Simulation summary

Li3CaCrN3 (R-3) / r2SCAN / abs(CQ) for Ca 1.56 MHz / highest NQR transition frequency for Ca 0.335 MHz / Vzz(Cr) 3.60 ×10²¹ V/m² / η of the EFG at Cr 0.00 / abs(CQ) for Cr 13.0 MHz / highest NQR transition frequency for Cr 6.52 MHz
ordered ZnGa0.5Al2.5 (Cmcm, no. 63) / r2SCAN / abs(CQ) for Ga 9.63 MHz / highest NQR transition frequency for Ga 4.83 MHz
Ba2InSbSe5 (Cmc21, no. 36) / r2SCAN+rVV10 / abs(CQ) for Sb 178 MHz / highest NQR transition frequency for Sb 53.2 MHz
BiPd2Sr (R-3m, no. 166) / r2SCAN+rVV10 / abs(CQ) for Pd 137 MHz / highest NQR transition frequency for Pd 41.1 MHz / Vzz(Bi) -2.15 ×10²¹ V/m² / η of the EFG at Bi 0.00 / abs(CQ) for Bi 21.9 MHz / highest NQR transition frequency for Bi 3.65 MHz